Sn2PtS2Se4 (P3m1) | r2SCAN+rVV10 (remark: without LO-TO splitting) | ω_max(Γ) 325 cm⁻¹
chalcopyrite magnesium germanium phosphide, +2.25% shear strain between [100] and [001] | HSE06 (remark: without LO-TO splitting) | ω_max(Γ) 393 cm⁻¹